## Cu₂In [Cmcm, no. 63], biaxially strained by +0.5% in the (001) plane
LDA results
computed band gap: 0.00 eV